tialite (Al2TiO5)
functional: G0W0 with the Bethe-Salpeter equation (from r2SCAN)
remark: estimated for the indirect exciton, with the direct one at 4.82 eV
theoretical optical gap by G0W0 and the Bethe-Salpeter equation: 4.59 eV